Relaxed structures from a DFT study of V on Pt's site at the 1/2⟨110⟩ 60° dislocation in Pt (Fm-3m)

They can include metastable forms and reference structures, such as a clean host or a free molecule. Learned potentials proposed many of the starting structures, and made any amorphous part.

The defect in the dipole's cell (Pt629V), relaxed in PBEsol with the first 426 atoms held:
630
Lattice="42.2779 0 -0.6929 1.1936 27.1104 0.6847 0 0 8.3149" pbc="T T T"
Pt 24.826 0.915 -0.37
Pt 19.886 1.14 -0.294
Pt 26.504 3.087 -0.287
Pt 14.929 1.365 -0.198
Pt 28.166 5.28 -0.194
Pt 23.306 5.441 -0.23
Pt 25.012 7.633 -0.173
Pt 39.349 7.726 -0.17
Pt 31.406 2.979 -0.138
Pt 41.211 3.319 -0.053
Pt 33.006 5.25 -0.098
Pt 37.839 5.403 -0.083
Pt 29.799 7.508 -0.136
Pt 34.577 7.553 -0.115
Pt 26.667 9.852 -0.117
Pt 36.293 3.096 -0.031
Pt 23.578 12.271 -0.046
Pt 20.491 14.74 0.061
Pt 22.11 16.962 0.119
Pt 6.497 8.136 0.16
Pt 23.827 19.183 0.162
Pt 19.104 19.406 0.208
Pt 20.867 21.591 0.25
Pt 3.283 10.302 0.276
Pt 22.611 23.738 0.27
Pt 24.325 25.874 0.278
Pt 1.832 7.935 0.397
Pt 19.376 26.111 0.375
Pt 3.902 3.552 0.641
Pt 0.425 5.613 0.55
Pt 2.385 1.282 0.67
Pt 5.384 5.79 0.67
Pt 7.409 1.505 0.841
Pt 27.291 0.828 1.023
Pt 22.359 1.022 1.047
Pt 17.409 1.259 1.143
Pt 24.053 3.176 1.091
Pt 12.444 1.446 1.191
Pt 28.954 3.017 1.151
Pt 19.124 3.394 1.151
Pt 9.064 3.68 1.159
Pt 30.59 5.237 1.244
Pt 25.738 5.352 1.16
Pt 20.866 5.542 1.173
Pt 15.929 5.752 1.247
Pt 27.405 7.556 1.227
Pt 22.625 7.728 1.214
Pt 41.734 7.829 1.162
Pt 33.849 3.011 1.324
Pt 14.135 3.605 1.255
Pt 35.419 5.313 1.308
Pt 40.266 5.507 1.277
Pt 10.762 5.854 1.346
Pt 32.19 7.507 1.269
Pt 36.963 7.631 1.253
Pt 17.899 7.949 1.26
Pt 13.284 8.148 1.343
Pt 24.306 9.941 1.27
Pt 19.616 10.17 1.302
Pt 25.925 12.167 1.324
Pt 42.171 1.156 1.377
Pt 38.747 3.204 1.353
Pt 8.763 8.133 1.436
Pt 14.958 10.408 1.369
Pt 21.236 12.392 1.36
Pt 16.558 12.638 1.411
Pt 22.828 14.614 1.423
Pt 2.049 26.11 1.411
Pt 7.009 26.345 1.436
Pt 10.299 10.499 1.458
Pt 11.866 12.784 1.473
Pt 18.149 14.861 1.467
Pt 13.451 15.044 1.499
Pt 8.742 15.061 1.545
Pt 19.773 17.083 1.526
Pt 15.062 17.283 1.539
Pt 10.327 17.362 1.539
Pt 7.154 19.589 1.536
Pt 3.893 21.74 1.505
Pt 8.726 21.892 1.52
Pt 5.439 24.047 1.453
Pt 5.625 10.413 1.583
Pt 7.17 12.741 1.56
Pt 4.032 14.919 1.631
Pt 5.595 17.263 1.58
Pt 21.477 19.298 1.577
Pt 16.719 19.502 1.596
Pt 11.931 19.631 1.558
Pt 23.322 21.483 1.603
Pt 13.566 21.857 1.617
Pt 25.098 23.625 1.606
Pt 10.327 24.161 1.561
Pt 4.186 8.041 1.68
Pt 0.937 10.184 1.742
Pt 2.468 12.557 1.679
Pt 18.426 21.693 1.653
Pt 20.14 23.853 1.695
Pt 15.229 24.049 1.711
Pt 21.849 25.993 1.715
Pt 11.971 26.372 1.709
Pt 16.908 26.219 1.792
Pt 2.878 5.714 1.933
Pt 1.406 3.435 2.005
Pt 4.893 1.414 2.082
Pt 6.46 3.672 2.175
Pt 24.826 0.915 2.402
Pt 19.886 1.14 2.478
Pt 9.943 1.492 2.474
Pt 26.504 3.087 2.484
Pt 21.594 3.28 2.498
Pt 23.306 5.441 2.541
Pt 14.929 1.365 2.573
Pt 31.406 2.979 2.634
Pt 16.637 3.508 2.587
Pt 28.166 5.28 2.577
Pt 18.411 5.65 2.59
Pt 8.079 5.824 2.644
Pt 29.799 7.508 2.636
Pt 25.012 7.633 2.599
Pt 39.349 7.726 2.602
Pt 20.252 7.835 2.617
Pt 36.293 3.096 2.741
Pt 41.211 3.319 2.719
Pt 11.615 3.668 2.662
Pt 33.006 5.25 2.674
Pt 37.839 5.403 2.688
Pt 13.394 5.828 2.683
Pt 34.577 7.553 2.657
Pt 15.576 8.061 2.684
Pt 26.667 9.852 2.654
Pt 21.955 10.049 2.667
Pt 17.285 10.295 2.717
Pt 23.578 12.271 2.726
Pt 11.017 8.177 2.773
Pt 12.629 10.482 2.798
Pt 18.898 12.518 2.77
Pt 14.214 12.732 2.826
Pt 20.491 14.74 2.833
Pt 2.986 23.939 2.84
Pt 4.534 26.236 2.789
Pt 6.497 8.136 2.932
Pt 7.97 10.47 2.898
Pt 9.519 12.784 2.899
Pt 15.803 14.967 2.87
Pt 11.096 15.078 2.904
Pt 22.11 16.962 2.891
Pt 17.423 17.193 2.923
Pt 7.96 17.331 2.938
Pt 12.695 17.344 2.923
Pt 23.827 19.183 2.934
Pt 4.767 19.512 2.939
Pt 9.541 19.634 2.925
Pt 6.312 21.83 2.886
Pt 11.142 21.902 2.95
Pt 7.883 24.131 2.87
Pt 9.486 26.403 2.935
Pt 3.283 10.302 3.048
Pt 4.817 12.664 3.001
Pt 6.387 15.004 2.968
Pt 19.104 19.406 2.98
Pt 14.325 19.58 2.967
Pt 20.867 21.591 3.021
Pt 15.994 21.783 3.035
Pt 22.611 23.738 3.042
Pt 12.779 24.121 3.044
Pt 24.325 25.874 3.05
Pt 17.681 23.958 3.103
Pt 19.376 26.111 3.147
Pt 1.832 7.935 3.169
Pt 14.443 26.308 3.173
Pt 0.425 5.613 3.322
Pt 2.385 1.282 3.441
Pt 3.902 3.552 3.412
Pt 5.385 5.79 3.442
Pt 7.409 1.505 3.613
Pt 27.291 0.828 3.794
Pt 22.359 1.022 3.818
Pt 17.409 1.259 3.915
Pt 28.954 3.017 3.923
Pt 24.053 3.176 3.863
Pt 19.124 3.394 3.923
Pt 9.064 3.68 3.931
Pt 25.738 5.352 3.931
Pt 20.866 5.543 3.944
Pt 41.734 7.829 3.933
Pt 12.444 1.446 3.963
Pt 14.135 3.605 4.027
Pt 30.59 5.237 4.016
Pt 40.266 5.507 4.048
Pt 15.929 5.752 4.018
Pt 32.19 7.507 4.04
Pt 27.405 7.556 3.998
Pt 36.963 7.631 4.025
Pt 22.625 7.728 3.986
Pt 17.9 7.949 4.032
Pt 24.306 9.941 4.042
Pt 42.171 1.156 4.149
Pt 33.849 3.011 4.096
Pt 38.747 3.204 4.125
Pt 35.419 5.313 4.079
Pt 10.763 5.854 4.118
Pt 13.284 8.148 4.114
Pt 19.616 10.17 4.074
Pt 14.958 10.408 4.14
Pt 25.925 12.167 4.095
Pt 21.236 12.392 4.132
Pt 8.763 8.133 4.208
Pt 10.299 10.499 4.23
Pt 16.558 12.638 4.183
Pt 11.866 12.784 4.245
Pt 22.828 14.614 4.195
Pt 18.149 14.861 4.239
Pt 5.439 24.047 4.225
Pt 2.049 26.11 4.182
Pt 7.009 26.345 4.208
Pt 7.17 12.741 4.331
Pt 13.451 15.044 4.271
Pt 8.742 15.061 4.316
Pt 19.773 17.083 4.298
Pt 15.062 17.283 4.311
Pt 10.327 17.362 4.311
Pt 21.477 19.298 4.349
Pt 7.153 19.589 4.308
Pt 11.931 19.631 4.33
Pt 3.893 21.74 4.277
Pt 8.726 21.892 4.292
Pt 10.327 24.161 4.332
Pt 5.625 10.413 4.355
Pt 2.468 12.557 4.45
Pt 4.032 14.919 4.403
Pt 5.595 17.263 4.352
Pt 16.719 19.502 4.367
Pt 23.322 21.483 4.375
Pt 18.426 21.693 4.425
Pt 13.566 21.857 4.389
Pt 25.097 23.625 4.377
Pt 4.186 8.041 4.452
Pt 0.937 10.184 4.514
Pt 20.14 23.853 4.467
Pt 15.229 24.049 4.482
Pt 21.849 25.992 4.487
Pt 11.971 26.372 4.48
Pt 16.908 26.219 4.564
Pt 2.878 5.714 4.705
Pt 1.406 3.435 4.777
Pt 4.894 1.414 4.854
Pt 6.46 3.672 4.947
Pt 24.826 0.915 5.174
Pt 19.886 1.14 5.25
Pt 9.943 1.492 5.246
Pt 14.929 1.365 5.345
Pt 26.504 3.087 5.256
Pt 21.594 3.28 5.27
Pt 28.166 5.28 5.349
Pt 23.306 5.441 5.313
Pt 31.406 2.979 5.406
Pt 16.638 3.508 5.359
Pt 11.615 3.668 5.433
Pt 33.006 5.25 5.445
Pt 18.412 5.65 5.362
Pt 8.079 5.824 5.416
Pt 29.799 7.508 5.408
Pt 25.012 7.633 5.37
Pt 34.577 7.553 5.428
Pt 39.349 7.726 5.373
Pt 20.252 7.835 5.389
Pt 26.667 9.852 5.426
Pt 21.955 10.049 5.439
Pt 36.293 3.096 5.513
Pt 41.211 3.319 5.491
Pt 37.839 5.403 5.46
Pt 13.394 5.828 5.455
Pt 15.576 8.061 5.456
Pt 11.017 8.177 5.545
Pt 17.285 10.295 5.489
Pt 23.578 12.271 5.498
Pt 18.898 12.518 5.542
Pt 12.629 10.482 5.569
Pt 14.214 12.732 5.597
Pt 20.491 14.74 5.604
Pt 15.803 14.967 5.641
Pt 2.986 23.939 5.612
Pt 7.883 24.131 5.642
Pt 4.534 26.236 5.56
Pt 6.497 8.136 5.703
Pt 7.97 10.47 5.67
Pt 9.519 12.784 5.67
Pt 6.387 15.004 5.739
Pt 11.096 15.078 5.675
Pt 22.11 16.962 5.663
Pt 17.423 17.193 5.695
Pt 7.96 17.331 5.71
Pt 12.695 17.344 5.695
Pt 23.827 19.183 5.705
Pt 4.767 19.512 5.711
Pt 9.541 19.634 5.697
Pt 14.325 19.58 5.739
Pt 6.312 21.83 5.658
Pt 11.142 21.902 5.722
Pt 9.486 26.403 5.706
Pt 3.283 10.302 5.819
Pt 4.817 12.664 5.772
Pt 19.104 19.406 5.751
Pt 20.867 21.591 5.793
Pt 15.994 21.783 5.807
Pt 22.61 23.738 5.813
Pt 12.779 24.121 5.815
Pt 24.325 25.874 5.822
Pt 1.832 7.935 5.94
Pt 17.68 23.958 5.875
Pt 19.376 26.111 5.919
Pt 14.443 26.308 5.944
Pt 0.425 5.613 6.093
Pt 2.385 1.282 6.213
Pt 3.902 3.552 6.184
Pt 5.385 5.79 6.213
Pt 7.409 1.505 6.384
Pt 27.291 0.828 6.566
Pt 22.359 1.022 6.59
Pt 24.053 3.176 6.634
Pt 17.409 1.259 6.687
Pt 12.444 1.446 6.735
Pt 28.954 3.017 6.695
Pt 19.124 3.394 6.695
Pt 9.064 3.68 6.702
Pt 25.738 5.352 6.703
Pt 20.866 5.543 6.716
Pt 41.734 7.829 6.705
Pt 14.135 3.605 6.798
Pt 30.59 5.237 6.788
Pt 40.266 5.507 6.82
Pt 15.929 5.752 6.79
Pt 32.19 7.507 6.812
Pt 27.405 7.556 6.77
Pt 36.963 7.631 6.797
Pt 22.625 7.728 6.758
Pt 17.9 7.949 6.803
Pt 24.306 9.941 6.814
Pt 19.616 10.17 6.846
Pt 42.171 1.156 6.921
Pt 33.849 3.011 6.867
Pt 38.747 3.204 6.897
Pt 35.419 5.313 6.851
Pt 10.762 5.854 6.889
Pt 13.284 8.148 6.886
Pt 14.958 10.408 6.912
Pt 25.925 12.167 6.867
Pt 21.236 12.392 6.904
Pt 8.763 8.133 6.98
Pt 10.299 10.499 7.002
Pt 16.558 12.638 6.954
Pt 11.866 12.784 7.017
Pt 22.828 14.614 6.966
Pt 18.149 14.861 7.011
Pt 13.451 15.044 7.042
Pt 3.893 21.74 7.048
Pt 5.439 24.047 6.996
Pt 2.049 26.11 6.954
Pt 7.009 26.345 6.979
Pt 5.625 10.413 7.126
Pt 7.17 12.741 7.103
Pt 8.742 15.061 7.088
Pt 19.773 17.083 7.07
Pt 5.595 17.263 7.123
Pt 15.062 17.283 7.083
Pt 10.327 17.362 7.083
Pt 21.477 19.298 7.12
Pt 16.719 19.502 7.139
Pt 7.153 19.589 7.08
Pt 11.931 19.631 7.101
Pt 23.322 21.483 7.147
Pt 8.726 21.892 7.063
Pt 25.097 23.625 7.149
Pt 10.327 24.161 7.104
Pt 4.186 8.041 7.224
Pt 2.468 12.557 7.222
Pt 4.032 14.919 7.174
Pt 18.426 21.693 7.196
Pt 13.566 21.857 7.16
Pt 20.14 23.853 7.239
Pt 0.937 10.184 7.286
Pt 15.229 24.049 7.254
Pt 21.849 25.992 7.259
Pt 16.908 26.219 7.336
Pt 11.971 26.372 7.252
Pt 1.406 3.435 7.549
Pt 2.878 5.714 7.477
Pt 4.893 1.414 7.625
Pt 6.46 3.672 7.718
Pt 9.943 1.492 8.018
Pt 21.594 3.28 8.042
Pt 16.637 3.508 8.131
Pt 18.411 5.65 8.134
Pt 11.615 3.668 8.205
Pt 8.079 5.824 8.187
Pt 13.393 5.828 8.227
Pt 20.252 7.835 8.16
Pt 15.576 8.061 8.227
Pt 21.955 10.049 8.211
Pt 11.017 8.177 8.317
Pt 17.285 10.295 8.261
Pt 12.629 10.482 8.341
Pt 18.898 12.518 8.314
Pt 4.533 26.236 8.332
Pt 7.97 10.47 8.442
Pt 14.214 12.732 8.369
Pt 9.519 12.784 8.442
Pt 15.803 14.967 8.413
Pt 11.096 15.078 8.447
Pt 6.312 21.83 8.429
Pt 2.986 23.939 8.384
Pt 7.883 24.131 8.414
Pt 4.817 12.664 8.544
Pt 6.387 15.004 8.511
Pt 17.423 17.193 8.467
Pt 7.96 17.331 8.482
Pt 12.695 17.344 8.467
Pt 4.767 19.512 8.483
Pt 9.541 19.634 8.468
Pt 14.325 19.58 8.511
Pt 11.142 21.902 8.493
Pt 9.485 26.403 8.478
Pt 15.994 21.783 8.578
Pt 17.68 23.958 8.647
Pt 12.779 24.121 8.587
Pt 14.443 26.308 8.716
Pt 29.762 0.767 -0.286
Pt 40.86 10.075 -0.265
Pt 42.397 12.444 -0.335
Pt 39.256 14.593 -0.259
Pt 36.135 9.887 -0.161
Pt 37.696 12.237 -0.211
Pt 31.405 9.777 -0.117
Pt 28.277 12.092 -0.077
Pt 32.99 12.086 -0.125
Pt 29.862 14.35 -0.054
Pt 34.559 14.431 -0.143
Pt 34.725 0.795 -0.01
Pt 39.686 1.034 0.012
Pt 25.169 14.497 0.01
Pt 31.43 16.637 -0.041
Pt 26.769 16.729 0.052
Pt 28.447 18.989 0.075
Pt 31.011 21.274 0.071
Pt 25.812 21.384 0.175
Pt 27.606 23.529 0.166
Pt 29.293 25.689 0.231
Pt 32.68 23.464 0.261
Pt 34.328 25.634 0.588
Pt 36.349 21.371 0.773
Pt 37.838 23.593 0.794
Pt 42.799 23.823 0.782
Pt 39.351 25.862 0.756
Pt 41.307 21.526 0.877
Pt 39.889 19.207 1.02
Pt 40.048 12.331 1.115
Pt 41.604 14.703 1.062
Pt 38.43 16.858 1.134
Pt 38.499 9.967 1.178
Pt 35.345 12.151 1.222
Pt 36.908 14.49 1.189
Pt 35.24 19.019 1.186
Pt 32.249 0.739 1.263
Pt 29.035 9.793 1.27
Pt 33.772 9.815 1.253
Pt 30.634 12.06 1.288
Pt 32.209 14.357 1.292
Pt 33.754 16.676 1.295
Pt 37.201 0.908 1.407
Pt 27.514 14.403 1.366
Pt 29.096 16.655 1.393
Pt 30.709 18.955 1.42
Pt 24.44 16.838 1.475
Pt 26.152 19.073 1.509
Pt 28.362 21.309 1.506
Pt 33.662 21.312 1.536
Pt 30.131 23.466 1.529
Pt 2.382 19.418 1.587
Pt 26.807 25.768 1.62
Pt 0.868 17.07 1.682
Pt 31.791 25.653 1.721
Pt 35.277 23.475 2.037
Pt 36.846 25.73 2.121
Pt 41.841 25.986 2.125
Pt 40.328 23.704 2.195
Pt 42.285 19.313 2.335
Pt 38.855 21.422 2.273
Pt 42.397 12.442 2.437
Pt 40.783 16.961 2.444
Pt 29.761 0.768 2.486
Pt 40.859 10.074 2.508
Pt 39.252 14.589 2.51
Pt 37.521 19.106 2.508
Pt 36.134 9.88 2.611
Pt 32.99 12.084 2.647
Pt 37.7 12.208 2.561
Pt 34.558 14.408 2.631
Pt 36.094 16.741 2.605
Pt 31.405 9.779 2.654
Pt 28.278 12.092 2.694
Pt 29.86 14.352 2.719
Pt 31.422 16.639 2.731
Pt 32.989 19.001 2.731
Pt 34.726 0.797 2.763
Pt 39.685 1.032 2.784
Pt 25.169 14.496 2.782
Pt 26.767 16.726 2.824
Pt 30.993 21.277 2.842
Pt 28.437 18.99 2.853
Pt 25.81 21.383 2.946
Pt 1.467 21.638 2.916
Pt 27.605 23.528 2.937
Pt 3.229 17.173 3.009
Pt 32.676 23.467 3.031
Pt 29.292 25.689 3.003
Pt 1.677 14.814 3.076
Pt 34.33 25.639 3.362
Pt 36.349 21.347 3.542
Pt 39.35 25.859 3.529
Pt 41.305 21.524 3.647
Pt 37.834 23.586 3.566
Pt 42.796 23.821 3.555
Pt 41.603 14.704 3.83
Pt 39.893 19.206 3.788
Pt 40.048 12.33 3.887
Pt 38.432 16.848 3.914
Pt 32.25 0.737 4.036
Pt 29.035 9.793 4.042
Pt 33.772 9.815 4.026
Pt 38.499 9.966 3.956
Pt 35.344 12.148 3.996
Pt 36.908 14.487 3.961
Pt 30.634 12.06 4.06
Pt 27.513 14.404 4.138
Pt 32.209 14.359 4.065
Pt 33.748 16.68 4.057
Pt 35.22 19.015 4.07
Pt 37.199 0.906 4.178
Pt 29.098 16.655 4.167
Pt 24.441 16.838 4.247
Pt 30.727 18.953 4.181
Pt 26.152 19.074 4.282
Pt 28.35 21.309 4.28
Pt 33.648 21.318 4.302
Pt 30.128 23.468 4.301
Pt 2.382 19.417 4.361
Pt 26.807 25.768 4.392
Pt 0.865 17.069 4.453
Pt 31.791 25.651 4.492
Pt 35.285 23.457 4.811
Pt 36.846 25.723 4.894
Pt 41.837 25.983 4.896
Pt 38.829 21.411 5.047
Pt 40.31 23.696 4.968
Pt 42.27 19.314 5.107
Pt 42.397 12.444 5.209
Pt 40.787 16.963 5.215
Pt 29.763 0.766 5.258
Pt 40.86 10.075 5.28
Pt 37.695 12.235 5.333
Pt 39.256 14.59 5.281
Pt 37.51 19.099 5.299
Pt 31.405 9.777 5.425
Pt 36.134 9.886 5.384
Pt 32.989 12.086 5.419
Pt 34.558 14.426 5.405
Pt 36.078 16.788 5.4
Pt 34.725 0.794 5.534
Pt 28.277 12.092 5.465
Pt 29.862 14.35 5.491
Pt 31.433 16.641 5.504
Pt 39.684 1.032 5.555
Pt 25.169 14.497 5.553
Pt 26.77 16.729 5.596
Pt 28.451 18.99 5.62
Pt 33.025 19.023 5.559
Pt 30.973 21.276 5.611
Pt 25.808 21.383 5.718
Pt 1.463 21.636 5.688
Pt 27.604 23.529 5.709
Pt 1.676 14.815 5.847
Pt 3.229 17.173 5.781
Pt 32.679 23.458 5.804
Pt 29.293 25.688 5.775
Pt 34.33 25.63 6.133
Pt 36.253 21.242 6.327
Pt 37.813 23.565 6.343
Pt 42.793 23.822 6.325
Pt 39.349 25.86 6.299
Pt 41.297 21.526 6.416
Pt 41.604 14.705 6.603
Pt 39.882 19.208 6.564
Pt 38.497 9.976 6.725
Pt 40.047 12.333 6.658
Pt 36.906 14.509 6.734
Pt 38.448 16.847 6.684
Pt 32.25 0.735 6.806
Pt 29.034 9.791 6.814
Pt 33.772 9.816 6.797
Pt 30.629 12.051 6.832
Pt 35.342 12.157 6.768
Pt 32.208 14.353 6.835
Pt 33.765 16.719 6.832
V 35.259 18.91 6.772
Pt 27.514 14.404 6.91
Pt 29.1 16.655 6.937
Pt 37.199 0.906 6.95
Pt 24.442 16.839 7.018
Pt 30.723 18.954 6.954
Pt 26.153 19.075 7.052
Pt 2.379 19.418 7.132
Pt 28.351 21.308 7.052
Pt 33.633 21.274 7.076
Pt 30.129 23.464 7.075
Pt 0.866 17.072 7.225
Pt 26.807 25.768 7.163
Pt 31.792 25.647 7.263
Pt 35.271 23.448 7.568
Pt 40.322 23.706 7.735
Pt 36.841 25.721 7.662
Pt 41.84 25.986 7.667
Pt 38.851 21.428 7.815
Pt 42.269 19.315 7.878
Pt 40.79 16.963 7.991
Pt 37.484 19.134 8.009
Pt 36.088 16.804 8.126
Pt 32.999 18.986 8.259
Pt 1.462 21.637 8.458
Pt 1.677 14.815 8.619
Pt 3.229 17.173 8.552
